Simulation summary

CrRu$_{2}$ intermetallic [C2/m] by PET-OMat-S (machine-learned potential) => formation energy 0.05 eV/atom
Ca2YRuO6 [C2/m] by hybrid DFT (HSE06) (remark: not the ground state) => formation energy -2.58 eV/atom